DFT results

formula & case & method & remark & transition-state energy relative to the separated reactants [eV] & E_TS − E_IS, with the adsorbed state as initial state (IS) [eV] & reaction energy with the products still adsorbed, referenced to the separated reactants [eV] \\
\hline
methylated amorphous SiO2 with 2.8 Si-CH3/nm² and 1.4 OH/nm² (model of SiOCH) & reaction [C10H22Si]H* + RuO4 → [C10H22Si]ORuO2(OH)* at a full inhibitor layer of (dimethylamino)dimethyl(octyl)silane (bound by SiMe2(nOct)(NMe2) + H* → SiC10H23* + C2H7N; 0.7 per nm²), 1.45 nm² cell & rev-vdW-DF2//r2SCAN+rVV10 & not checked against measurements; one patch of a glass that a learned potential made; the slab may have a lower form & 0.61 & 0.95 & -0.63 \\